Task: estimate the TASK result for a regular Si-Si bond with added H and F near the interface of SiO2 on Si0.75Ge0.25(001) strained to Si (z = 1.6 Å into Si0.75Ge0.25, with z = 0 at interface 1) (remark: one site in one model; shallow levels aren't counted; its depth differs with its charge).
Answer: stable charge state for EF from EV to EC in Si0.75Ge0.25 0.00 e